{"compound": "potassium hexabromoosmate", "space_group": "Fm-3m", "system": "+2% uniaxial strain along [111]", "method": "GGA-PBEsol", "DOS within ~0.2 eV of EF [states/eV per atom]": 0.534, "spin polarisation in the vicinity of the Fermi level [%]": -96.60, "maximum site-projected spin moment [Bohr magnetons]": 1.287, "strain energy [meV/atom]": 0.676, "σ (uniaxial, tension positive) [GPa]": 0.439}
{"compound": "Zr₂CoAs₂", "space_group": "P6₃/mmc", "method": "v2-sregTM", "DOS within ~0.2 eV of EF [states/eV per atom]": 0.356, "maximum site-projected spin moment [Bohr magnetons]": 0.704}
{"compound": "Au₂Al₂C₃", "space_group": "R3m", "system": "at 1.5 GPa", "method": "GGA-PBEsol", "remark": "doubtful: the average over energy may be far from the value at the Fermi level itself, and can even change the other way", "DOS within ~0.2 eV of EF [states/eV per atom]": 0.412}
{"compound": "copper germanium telluride", "space_group": "Imm2", "method": "GGA-PBEsol", "DOS within ~0.2 eV of EF [states/eV per atom]": 0.173, "relative energy vs. the Cc polymorph [meV/atom]": -3.58}
{"compound": "Zr₄TiMg₅", "space_group": "P4/mmm", "method": "GGA-PBEsol", "DOS within ~0.2 eV of EF [states/eV per atom]": 0.683}
{"compound": "Fe6PtNi", "space_group": "Fm-3m", "system": "+2.25% biaxial strain in the (110) plane, other dimensions held", "method": "GGA-PBEsol", "remark": "doubtful", "DOS within ~0.2 eV of EF [states/eV per atom]": 1.095, "spin polarisation in the vicinity of the Fermi level [%]": -67.53}
{"compound": "SrMgZn₂Ga₂", "space_group": "P-3m1", "method": "r²SCAN", "DOS within ~0.2 eV of EF [states/eV per atom]": 0.342}
{"compound": "Sc₄AgNi₂Zn", "space_group": "R-3m", "method": "HSE", "DOS within ~0.2 eV of EF [states/eV per atom]": 0.583}
{"compound": "FeCo", "space_group": "R-3m", "system": "on the lattice of FePt", "measured": "unstrained FeCo (Pm-3m): ordered moment = 2.9 μB (for Fe)", "method": "LDA (VWN)", "DOS within ~0.2 eV of EF [states/eV per atom]": 1.347, "Fermi-surface average of vF [10⁵ m/s]": 2.515, "spin polarisation in the vicinity of the Fermi level [%]": -74.41, "maximum site-projected spin moment [Bohr magnetons]": 2.727}
{"compound": "BaPd₂Sb₂", "space_group": "I4/mmm", "method": "DFT-LDA", "DOS within ~0.2 eV of EF [states/eV per atom]": 0.398}
{"compound": "PtRu", "space_group": "R-3m", "method": "DFT-LDA", "DOS within ~0.2 eV of EF [states/eV per atom]": 1.423, "Fermi-surface average of vF [10⁵ m/s]": 4.326, "isotropic shear modulus μ (Hill approximation) [GPa]": 165.5, "Young's modulus (Voigt–Reuss–Hill average) [GPa]": 427.4, "C11 [GPa]": 562.7, "C12 [GPa]": 254.5}
{"compound": "tantalum disulfide", "space_group": "R-3m", "method": "r2SCAN+rVV10", "DOS within ~0.2 eV of EF [states/eV per atom]": 0.502, "Fermi-surface average of vF [10⁵ m/s]": 5.335}
{"compound": "SrMg5Ge2O", "space_group": "Cm", "system": "on the lattice of SrMg5Sn2O", "method": "r²SCAN", "DOS within ~0.2 eV of EF [states/eV per atom]": 0.229}
{"compound": "IrNi₃Ge₂Si₂", "space_group": "Amm2", "method": "MS2", "DOS within ~0.2 eV of EF [states/eV per atom]": 0.183}
{"compound": "VPt₇", "space_group": "Fm-3m", "system": "at 8 GPa", "method": "PBEsol+SOC", "DOS within ~0.2 eV of EF [states/eV per atom]": 1.310, "maximum site-projected spin moment [Bohr magnetons]": 1.146, "highest atom-resolved orbital moment mL in absolute value [Bohr magnetons]": 0.056}
{"compound": "CaCu6As2", "space_group": "P4/mmm", "system": "+3.38% shear strain between [110] and [001]", "method": "r²SCAN", "DOS within ~0.2 eV of EF [states/eV per atom]": 0.296}
{"compound": "LaPt₄CuGa₂", "space_group": "R-3m", "method": "vdW-DF2", "DOS within ~0.2 eV of EF [states/eV per atom]": 0.461}
{"compound": "Pt₅Ag", "space_group": "P4/mmm", "method": "WC", "DOS within ~0.2 eV of EF [states/eV per atom]": 1.464}
{"compound": "TaMnC", "space_group": "P-62m", "method": "rSCAN", "DOS within ~0.2 eV of EF [states/eV per atom]": 0.515}
{"compound": "VRh", "space_group": "P4/mmm", "system": "+2% uniaxial strain along [100], other dimensions held", "method": "DFT-LDA", "DOS within ~0.2 eV of EF [states/eV per atom]": 1.092, "Fermi-surface average of vF [10⁵ m/s]": 4.395, "strain energy [meV/atom]": 7.306, "σ (uniaxial, tension positive) [GPa]": 8.660}
{"compound": "Au₅Ag₄Sb", "space_group": "P3m1", "system": "at 16 GPa", "method": "revTPSS", "DOS within ~0.2 eV of EF [states/eV per atom]": 0.258}
{"compound": "Y₂OsPt₃Si₄", "space_group": "P-4m2", "system": "+2.4% biaxial strain in the (001) plane, other dimensions held", "method": "GGA-PBEsol", "DOS within ~0.2 eV of EF [states/eV per atom]": 0.322, "strain energy [meV/atom]": 22.83, "average in-plane stress (σxx + σyy)/2 (tensile > 0) [GPa]": 8.650}
{"compound": "Au₂Te₂Se", "space_group": "C2/m", "method": "AM05", "remark": "doubtful: the cells may differ in a second way, such as a distortion that only some of them made, so their differences needn't come from the stated change", "DOS within ~0.2 eV of EF [states/eV per atom]": 0.498}
{"compound": "RuAl5", "space_group": "P-3m1", "method": "HSE", "DOS within ~0.2 eV of EF [states/eV per atom]": 0.319}